DFT results

| compound | space group | system | functional | result |
|---|---|---|---|---|
| BaAl4 | I4/mmm | pressure: 4 GPa | PET-OMat-S (machine-learned potential) | lowest optical phonon at the zone centre (negative if imaginary) 86.84 cm⁻¹ |
| Tl5VO4 | Pmn21 | - | r2SCAN | net moment 0.00 μB per atom |
| SnSi2O6 | C222 | +2% uniaxial strain along [010] | PBEsol | volume 16.3 Å³ per atom |
| Fe3Pt2Ni5 | C2/m | (001) plane strained biaxially by +1.5% | PBE | net moment 1.22 μB per atom |
| CdCuO2 | P21/m | - | PBEsol | volume 12.8 Å³ per atom |
| SnCSi2O8 | C2 | -2.25% biaxial strain in the (001) plane | PBE | calculated smallest direct gap 2.905 eV |
| TiGeO4 | Cmmm | - | GW (G₀W₀@PBEsol) | calculated band gap 2.96 eV |
| HfTeO4 | Cmmm | - | PBE | lattice constant a 7.031 Å; lattice constant b 7.064 Å; lattice constant c 3.307 Å; density 7.483 g/cm³; mean distance to the nearest neighbour 2.116 Å |